First-principles data

Hf3CuO [Cmcm]; r2SCAN meta-GGA; shear modulus 83 GPa; Young's modulus 214 GPa
brannerite-type Ti$_{2}$ThO$_{6}$; r²SCAN+rVV10; shear modulus 70 GPa; Young's modulus 183 GPa
ordered ZrSe$_{0.5}$S$_{2.5}$ [No. 6]; r²SCAN+rVV10; shear modulus 25 GPa; Young's modulus 62 GPa
Pt$_{3}$TiSc$_{2}$ [No. 71]; r2SCAN meta-GGA; shear modulus 53 GPa; Young's modulus 143 GPa
CuLu$_{2}$O$_{4}$ [No. 139]; r²SCAN+U; shear modulus 63 GPa; Young's modulus 168 GPa
CoNiSi4 [R-3m]; DFT (PBEsol); shear modulus 81 GPa; Young's modulus 213 GPa
ZnCo$_{4}$ [No. 87]; r2SCAN meta-GGA; shear modulus 72 GPa; Young's modulus 192 GPa
Al$_{3}$Ni$_{4}$Ge [No. 146]; r2SCAN meta-GGA; shear modulus 88 GPa; Young's modulus 225 GPa
Mg2HgS3 [Fdd2]; r2SCAN meta-GGA; shear modulus 19 GPa; Young's modulus 51 GPa
Y2V3O9 [P21]; r²SCAN+U; shear modulus 87 GPa; Young's modulus 222 GPa
Au$_{3}$Rb$_{2}$Sb$_{4}$ [No. 69]; r2SCAN meta-GGA; shear modulus 5 GPa; Young's modulus 13 GPa
CdMg$_{5}$S$_{6}$ [No. 157]; r2SCAN meta-GGA; shear modulus 20 GPa; Young's modulus 55 GPa